IrO2 [P42/mnm, No. 136], one Cl atom captured by the Ir monovacancy, chlorine with 4 O in its first coordination shell by r2SCAN meta-GGA -> d_min(Cl-O) 1.81 angstrom, d(Cl–V_Ir) with the vacancy at the nearest ideal Ir site 0.82 angstrom